{"compound": "P2W", "space_group": "#12", "system": "(0 1 0) surface, 7.9 Å film", "method": "optB88-vdW", "remark": "doubtful: it includes the strain energy of another functional's geometry", "surface energy [J/m^2]": 2.0}
{"compound": "CoPd3Ni3", "space_group": "R3m", "system": "(11-20) surface, 5.2 Å film", "method": "MACE-MPA-0 (machine-learned potential)", "surface energy [J/m^2]": 1.8}
{"compound": "F3Li2Rb", "space_group": "#139", "system": "(1 0 0) surface, 3.8 Å film", "method": "HSE", "surface energy [J/m^2]": 0.4}
{"compound": "ScAg4", "space_group": "I4/m", "system": "(110) surface, 13.8 Å film", "method": "SevenNet-0 (machine-learned potential)", "surface energy [J/m^2]": 1.1}
{"compound": "Ta2Nb2CrN5", "space_group": "I4mm", "system": "(110) surface, 6.5 Å film", "method": "MACE-MPA-0 (machine-learned potential)", "remark": "not the ground state; doubtful: the cell's symmetry or starting geometry may have kept it from a lower structure", "surface energy [J/m^2]": 1.3}
{"compound": "Bi3ScSe6", "space_group": "#11", "system": "(0 1 0) surface, 4.0 Å film", "method": "HSE", "remark": "doubtful: it includes the strain energy of another functional's geometry", "surface energy [J/m^2]": 0.2}
{"compound": "BPTa2", "space_group": "#194", "system": "(11-20) surface, 5.0 Å film", "method": "PET-OMAD-S (machine-learned potential)", "surface energy [J/m^2]": 3.1}
{"compound": "TiNb4Ge3", "space_group": "I4/mcm", "system": "(101) surface, 11.2 Å film", "method": "r²SCAN", "surface energy [J/m^2]": 1.9}